formula, case, theory, remark, result
(101) face of alpha-cristobalite SiO2 carrying 4.9 hydroxyls per square nanometre as single silanols, "C atom (in a molecule with no bond to the surface; bonded to O and 2 C) of intact adsorbed acetone, θ = 0.61 nm⁻²", PBEsol ΔSCF on r²SCAN+rVV10 geometries, "its lab check passed, but had no case like this; less sure, as electrons probably drifted into a level that the hole pulls down", "C 1s core-level binding energy (CLBE, from the surface's pre-adsorption vacuum level, aligned to one measured peak) 294.03 eV"
"bare Si(100), with buckled dimers (p(2×2))", "C atom (bonded to H and 2 C; one of 3 alike) of intact adsorbed aniline, coverage 0.85 per nm²", r²SCAN ΔSCF on r²SCAN+rVV10 geometries, "less sure, as electrons probably drifted into a level that the hole pulls down", "C 1s core-level binding energy (CLBE, from the surface's pre-adsorption vacuum level, aligned to one measured peak) 289.57 eV"
"HfO2(-111) (monoclinic, hydroxylated, 2.3 terminal OH nm⁻² + 2.3 bridging OH nm⁻²)", "C atom (in C3H5O2; bonded to 2 O and C) of reacted EtCOOH (split into C3H5O2 (on Hf) and H (on O)), θ = 0.76 nm⁻²", HSE06 ΔSCF on r²SCAN+rVV10 geometries, "its lab check passed, but had no case like this; other products may be lower; less sure, as electrons probably drifted into a level that the hole pulls down", "C 1s core-level binding energy (CLBE, from the surface's pre-adsorption vacuum level, aligned to one measured peak) 294.07 eV"
Ru(0001) with 1 ML of H in fcc sites, "C atom (in C4HF6; bonded to H and 2 C, and to Ru of the surface) of reacted hexafluorobutadiene (turned into C4HF6 (with H from the slab, on Ru)), θ = 0.99 nm⁻²", RPBE ΔSCF on r²SCAN+rVV10 geometries, "its lab check passed, but had no case like this; other products may be lower", C 1s core-level binding energy relative to EF (calibrated against one experimental peak) 284.15 eV
"O-covered Ir(111) (0.25 ML, fcc sites, 2×2)", "C atom (in C6H14NSi; bonded to H, N and 2 C; one of 2 alike) of reacted SiH3(NiPr2) (split into C6H14NSi (on Ir and O), 2 × H (on Ir) and OH (with O from the slab, with no bond to the surface)), θ = 0.98 nm⁻²", PBEsol ΔSCF on r²SCAN+rVV10 geometries, "its lab check passed, but had no case like this; other products may be lower", C 1s core-level binding energy relative to EF (calibrated against one experimental peak) 284.72 eV
"O-covered Mo(110) (0.50 ML, threefold sites, 2×1)", "C atom (in C2H5; bonded to 2 H and C, and to 2 Mo of the surface) of reacted GaEt3 (split into C4H10Ga (on O) and C2H5 (on Mo)), θ = 0.89 nm⁻²", RPBE ΔSCF on r²SCAN+rVV10 geometries, "its lab check passed, but had no case like this; other products may be lower", C 1s core-level binding energy relative to EF (calibrated against one experimental peak) 283.66 eV
"hydroxylated α-Al2O3(0001), with 15.3 bridging OH per nm²", "C atom (in C2H5Zn; bonded to 3 H and C) of the adsorbed product of the step O-H* + ZnEt2 → O-ZnEt* + C2H6, coverage 0.73 per nm²", PBEsol ΔSCF on r²SCAN+rVV10 geometries, "its lab check passed, but had no case like this; the product may have lower forms", "C 1s core-level binding energy (CLBE, from the surface's pre-adsorption vacuum level, aligned to one measured peak) 288.99 eV"